Calculated properties

TiTe₃ (space group P2₁/m), ε_[100] = +3%, uniaxial by HSE06+D3(BJ) -> density of states within about 0.2 eV of the Fermi level 0.234 states/eV per atom
MgTi3Ru4 (space group R-3m), +2% biaxial strain in the (0001) plane by PBEsol -> density of states within about 0.2 eV of the Fermi level 0.628 states/eV per atom, energy relative to the unstrained cell 10.42 meV/atom, mean in-plane stress, positive in tension 5.932 GPa
Fe₇Pd₃ (space group P3m1), same cell size and shape as Fe₇Co₃ by r2SCAN -> density of states within about 0.2 eV of the Fermi level 0.834 states/eV per atom, spin polarisation near the Fermi level -65.86 %, largest spin moment on one atom 2.865 μB
Pd₇PbAs₂ (space group I4/mmm) by AM05 (remark: doubtful) -> density of states within about 0.2 eV of the Fermi level 0.458 states/eV per atom
Pt₅NiPdSi₂ (space group I4̄m2), -0.5% biaxial strain parallel to (001) by PBEsol -> density of states within about 0.2 eV of the Fermi level 0.661 states/eV per atom, energy relative to the unstrained cell 0.439 meV/atom, mean in-plane stress, positive in tension -1.075 GPa
AuPd₂CuSn₂ (space group P3m1), ε_[11̄00] = +0.5%, uniaxial by r2SCAN -> density of states within about 0.2 eV of the Fermi level 0.299 states/eV per atom, energy relative to the unstrained cell -0.127 meV/atom, uniaxial stress, positive in tension -0.719 GPa
CrCo2PdN (space group P4/mmm) by PBEsol -> density of states within about 0.2 eV of the Fermi level 1.131 states/eV per atom, spin polarisation near the Fermi level 4.83 %, largest spin moment on one atom 1.686 μB
ReB3 (space group R-3m), +1.5% biaxial strain in the (0001) plane by SCAN+rVV10 -> density of states within about 0.2 eV of the Fermi level 0.322 states/eV per atom, energy relative to the unstrained cell 6.162 meV/atom, mean in-plane stress, positive in tension 7.322 GPa
V₅Se₂ (space group I4/mmm), sheared by +1.5% between the [100] and [001] axes by r2SCAN -> density of states within about 0.2 eV of the Fermi level 0.849 states/eV per atom
IrCo₄Ni₂ (space group R3m) by BEEF-vdW -> density of states within about 0.2 eV of the Fermi level 1.170 states/eV per atom, spin polarisation near the Fermi level -50.72 %, largest spin moment on one atom 1.733 μB
Hf₄GaC₂Te (space group P6̄m2) by PBEsol -> density of states within about 0.2 eV of the Fermi level 0.212 states/eV per atom
Ir₂TiGa (space group Fm3̄m), same cell size and shape as Ir₂ZnGa by LDA -> density of states within about 0.2 eV of the Fermi level 1.304 states/eV per atom, mean Fermi velocity 1.953 10⁵ m/s
NbNi₂ (space group Immm) by r2SCAN -> density of states within about 0.2 eV of the Fermi level 0.701 states/eV per atom, mean Fermi velocity 3.961 10⁵ m/s
Sr2Co4CuSb3 (space group P-4m2) by PBEsol -> density of states within about 0.2 eV of the Fermi level 0.963 states/eV per atom, spin polarisation near the Fermi level 19.57 %, largest spin moment on one atom 0.622 μB
Hf₂CoN₂ (space group I4/mmm) by r2SCAN-L -> density of states within about 0.2 eV of the Fermi level 0.191 states/eV per atom, spin polarisation near the Fermi level 66.99 %
C15 ZrCr₂ (space group Fd3̄m), +1.5% biaxial strain parallel to (111) by PBEsol -> density of states within about 0.2 eV of the Fermi level 0.675 states/eV per atom, energy relative to the unstrained cell 4.617 meV/atom, mean in-plane stress, positive in tension 3.484 GPa